First-principles data

Calculations on LuAg3Te3 (space group P-31m) with r²SCAN+rVV10 yield a density of 7.79 g/cm³ and a cohesive energy of 3.64 eV/atom. Calculations on GeMoO<sub>6</sub>Sr<sub>2</sub> (space group P4/mmm) (wavelength: 633, thickness: 10) with r²SCAN+rVV10 yield a least plasma energy over polarisations of 0.34 eV, a ratio of the second-greatest to the greatest of the three principal plasma energies of 0.33, a width of the clear window above the lowest plasmon of 0.02 eV, a reflectance at 633 nm of 47 %, a plasmonic quality −ε1/ε2 at 633 nm of 0.82 and a lightness L* of 51. With r²SCAN's bands fitted to HSE06's (with spin-orbit coupling), we obtain for Ag<sub>2</sub>SiTe<sub>4</sub>Zn (space group I-4) (temperature: 300, bands: hse06, carriers: electrons, doping: 19) a band gap of the bands used, in HSE06 with spin-orbit coupling of 1.55 eV. With r²SCAN, we obtain for Co<sub>4</sub>LuY (space group F-43m) a largest atomic moment of 1.47 μB, a magnetisation of 0.53 T, a size of the spin polarisation at Fermi level of 70 % and a lead of parallel spins over the best other order of 50 meV per magnetic atom. Calculations on MgO<sub>8</sub>Sb<sub>2</sub>Zr (space group Immm) with r²SCAN yield a bulk modulus of 182 GPa. Calculations on Li2Ba4SrGa2P4H2S2 (space group Pm) with r²SCAN yield a volume of 24.3 Å³/atom. Calculations on SeSn<sub>3</sub>Te<sub>2</sub> (space group Pnma) (temperature: 900, bands: hse06, carriers: electrons, doping: 19) with strained cells' levels (r²SCAN, without spin-orbit coupling) yield an electrons' deformation potential of 3.7 eV. Calculations on MgO<sub>5</sub>Ti<sub>2</sub> (space group Cc) with r²SCAN yield an electronic permittivity of 5.04, a lowest optical vibration at Γ of 130 cm⁻¹, a highest vibration at Γ, with the longitudinal shift of 874 cm⁻¹, a lowest polar vibration of 130 cm⁻¹ and a static birefringence of 1.39. With r²SCAN, from the optical spectrum, we obtain for S<sub>4</sub>Sc<sub>3</sub> (space group C2/m) a plasma energy of the free electrons of 2.17 eV. Calculations on B<sub>4</sub>NZr<sub>3</sub> (space group R-3m) with GGA-PBEsol yield a calculated band gap of 0.00 eV. Calculations on CuAu-ordered AlCuS<sub>2</sub> (temperature: 300) with Boltzmann equation in r²SCAN yield a mean lattice thermal conductivity in r2SCAN at 300 K of 10.9 W/(m K), a lattice thermal conductivity in its worst direction at 300 K by the Boltzmann equation in r2SCAN of 8.49 W/(m K), a ratio of the best direction's lattice thermal conductivity to the worst's at 300 K by the Boltzmann equation in r2SCAN of 1.43, a mean width of the phonons, as a share of their frequency, at 300 K by the Boltzmann equation in r2SCAN of 2.65 % and a share of the lattice thermal conductivity that is tunnelling between modes at 300 K by the Boltzmann equation in r2SCAN of 0.88 %. Calculations on Ge<sub>2</sub>Te<sub>5</sub>Zn<sub>3</sub> (space group R3m) with r²SCAN+rVV10 yield a density of 5.82 g/cm³, an energy above competing phases of 36 meV/atom and a cohesive energy of 2.86 eV/atom. With r²SCAN, we obtain for F<sub>6</sub>GeTi (space group Cc) (remark: without LO-TO splitting) a top optical phonon of 753 cm-1. Calculations on α-Ge<sub>3</sub>N<sub>4</sub> with evGW0 from r²SCAN yield a least direct gap by evGW0 of 4.35 eV. With r²SCAN+rVV10, we obtain for B2 SbY a ratio of the second-greatest to the greatest of the three principal plasma energies of 1, a share of sunlight that a flat surface absorbs of 50 % and a transmittance of daylight through a film 10 nm thick of 36 %. Calculations on ordered Rb<sub>0.75</sub>Li<sub>0.25</sub>Br (space group R-3c) with r²SCAN+rVV10 yield an energy of formation of -1.90 eV/atom.